Ni2CdO4 [I41/a], Al substituting for Cd, 1 in 4
functional: r²SCAN
D(E) averaged from about 0.4 eV below to about 0.4 eV above E_F: 0.291 states/eV per atom
electron spin polarization in an energy window around E_F: 99.83 %
total magnetic moment per cell: 9 μB
largest atomic spin magnetic moment: 1.044 μB

ordered Zr₀.₅Ti₀.₅N [Pmmn], neutral titanium vacancy (V_Ti), 32-atom simulation cell
functional: GGA-PBEsol
D(E) averaged from about 0.4 eV below to about 0.4 eV above E_F: 0.385 states/eV per atom

CoNiSi [Pnma]
functional: GGA-PBEsol
D(E) averaged from about 0.4 eV below to about 0.4 eV above E_F: 0.726 states/eV per atom

LaYPd₅Zn₅ [P3m1]
functional: r²SCAN
D(E) averaged from about 0.4 eV below to about 0.4 eV above E_F: 0.400 states/eV per atom